DFT results

Calculations on Fe on Ga's site with added H near the interface of Si3N4 on the polar faces of GaN (3.2 Å inside GaN from interface 1, Si3N4/GaN on the (0001) Ga face) with TASK (remark: one site in one model; shallow levels aren't counted; its depth differs with its charge) yield a lowest-energy charge state with the Fermi level at the GaN valence band edge of 1 e and a q (EF at GaN CBM) of 0.00 e.